Computed values

Task: estimate the HSE06 on r2SCAN geometries result for an In atom (bonded to 5 O at 2.05 to 2.42 Å) in amorphous InGaZnO4 (defect-free, quenched sample 6) (remark: such values missed their lab check, which had only other elements; a learned potential made the glass).
Answer: ¹¹⁵In C_Q 243 MHz